DFT results

Compound; Symmetry; Theory; Result; lab value
IrO2; P-3m1, trigonal; r2SCAN meta-GGA; "density 10.25 g/cm³; cohesive energy 4.91 eV/atom; states at Fermi level 0.724 per eV per atom"; "IrO2 (P42/mnm): density 11.7 g/cm³; IrO2 (tetragonal, P42/mnm): cohesive energy 4.6736 eV per atom (0 K)"
MgNi3Pd4; P4/mmm; r2SCAN meta-GGA; "density 9.67 g/cm³; energy above competing phases 45 meV/atom; states at Fermi level 0.89 per eV per atom"; -
LaPd2VO6; P42/nbc, tetragonal; r2SCAN meta-GGA; "density 6.45 g/cm³; energy above competing phases 193 meV/atom; cohesive energy 5.40 eV/atom"; -
Sr3ZrO5; Pnma; r2SCAN meta-GGA; "density 4.95 g/cm³; energy above competing phases 50 meV/atom; cohesive energy 6.08 eV/atom"; -
Al2V2O7; P-1, triclinic; r2SCAN meta-GGA; "density 4.32 g/cm³; energy above competing phases 55 meV/atom; cohesive energy 6.20 eV/atom"; -
Ga5TiO4; P-1, triclinic; r2SCAN meta-GGA; "density 5.04 g/cm³; energy above competing phases 58 meV/atom; cohesive energy 4.67 eV/atom; states at Fermi level 0.09 per eV per atom"; -
Tl2Cu2SiTe4; Ibam; r2SCAN+rVV10; "density 7.24 g/cm³; energy above competing phases 43 meV/atom; cohesive energy 3.24 eV/atom; states at Fermi level 0.08 per eV per atom"; -
Ge3SiO8; C2/m, monoclinic; r2SCAN meta-GGA; "density 5.81 g/cm³; energy above competing phases 50 meV/atom; cohesive energy 5.32 eV/atom"; -
Fe3GaO6; R3, rhombohedral; r2SCAN+U; "density 5.51 g/cm³; energy above competing phases 23 meV/atom"; -
LaTa2NbN6; C2/m; r2SCAN meta-GGA; "density 8.31 g/cm³; energy above competing phases 139 meV/atom; cohesive energy 6.71 eV/atom"; -
Li2Se; Pnma, orthorhombic; r2SCAN meta-GGA; "density 3.07 g/cm³; energy above competing phases 55 meV/atom; cohesive energy 3.27 eV/atom"; "Li2Se (Fm-3m): cohesive energy 3.24 eV per atom (298 K); Li2Se (fluorite, Fm-3m): density 2.83 g/cm³ (X-ray)"
MgInO2; Pnnm, orthorhombic; r2SCAN meta-GGA; "density 4.81 g/cm³; energy above competing phases 152 meV/atom; cohesive energy 4.56 eV/atom"; -
Fe5Ni5Si6; Amm2, orthorhombic; DFT (PBEsol); "density 7.03 g/cm³; energy above competing phases 94 meV/atom; states at Fermi level 0.53 per eV per atom"; -
Au2SbO3; P-31m, trigonal; r2SCAN+rVV10; "density 10.41 g/cm³; energy above competing phases 204 meV/atom; cohesive energy 3.85 eV/atom; states at Fermi level 0.29 per eV per atom"; -
Cr9Ga2Si; P42/mmc, tetragonal; r2SCAN meta-GGA; "density 6.85 g/cm³; energy above competing phases 88 meV/atom; cohesive energy 3.49 eV/atom; states at Fermi level 0.58 per eV per atom"; -
IrPtInSb; Pmn21; r2SCAN meta-GGA; "density 13.01 g/cm³; energy above competing phases 81 meV/atom; cohesive energy 4.83 eV/atom; states at Fermi level 0.35 per eV per atom"; -
MnFeCo2Al3; I4mm; r2SCAN meta-GGA; "density 6.20 g/cm³; cohesive energy 4.37 eV/atom; states at Fermi level 0.409 per eV per atom"; -
Cu3Ge2Sb5; P3; r2SCAN+rVV10; "density 6.65 g/cm³; energy above competing phases 53 meV/atom; cohesive energy 3.40 eV/atom; states at Fermi level 0.18 per eV per atom"; -
Ru3Si; I-4, tetragonal; r2SCAN meta-GGA; "density 10.32 g/cm³; energy above competing phases 96 meV/atom; cohesive energy 6.12 eV/atom; states at Fermi level 0.76 per eV per atom"; -
Ni2VO4; Cmmm, orthorhombic; r2SCAN+U; density 5.31 g/cm³; -
CsNi3S4; P6/mmm; r2SCAN meta-GGA; density 3.87 g/cm³; -
Co4Si3; R-3; r2SCAN meta-GGA; "density 7.24 g/cm³; energy above competing phases 55 meV/atom; cohesive energy 5.06 eV/atom; states at Fermi level 0.13 per eV per atom"; -
NiGa3O3; C2/m, monoclinic; r2SCAN meta-GGA; "density 6.67 g/cm³; energy above competing phases 97 meV/atom; cohesive energy 4.61 eV/atom; states at Fermi level 0.13 per eV per atom"; -
Bi2Cd2Mn3In4Te8; Pmm2, orthorhombic; r2SCAN+rVV10; "density 5.76 g/cm³; cohesive energy 2.94 eV/atom"; -